Compound & Space group & Functional & Result \\
\hline
YNpO₄ & R-3m & DFT (r2SCAN) & largest atomic moment 1.77 μB; magnetisation 0.00 T; lead of parallel spins over the best other order -32 meV per magnetic atom \\
BaY2NiO5 & Immm & DFT (r2SCAN) & largest atomic moment 1.54 μB; magnetisation 0.00 T; lead of parallel spins over the best other order -87 meV per magnetic atom \\
La₄NiN & Cmc2₁ & DFT (r2SCAN) & largest atomic moment 0.09 μB; magnetisation 0.06 T; size of the spin polarisation at Fermi level 5 %; lead of parallel spins over the best other order 26 meV per magnetic atom \\
Gd₃YO₆ & R-3 & DFT (r2SCAN) & largest atomic moment 6.84 μB; magnetisation 0.00 T; lead of parallel spins over the best other order -4 meV per magnetic atom \\
ZrCoGa & P-62m & DFT (r2SCAN) & largest atomic moment 0.98 μB; size of the spin polarisation at Fermi level 6 % \\
NiHf₂Te₂ & R3m & r²SCAN+rVV10 & largest atomic moment 0.15 μB; magnetisation 0.08 T; size of the spin polarisation at Fermi level 34 %; lead of parallel spins over the best other order 42.4 meV per magnetic atom \\
PuCoGa & C2/m & DFT (r2SCAN) & largest atomic moment 4.50 μB; magnetisation 0.94 T; size of the spin polarisation at Fermi level 73 %; lead of parallel spins over the best other order 8 meV per magnetic atom \\
YVSi & P4/nmm & DFT (r2SCAN) & largest atomic moment 0.21 μB; magnetisation 0.12 T; size of the spin polarisation at Fermi level 35 %; lead of parallel spins over the best other order 7 meV per magnetic atom \\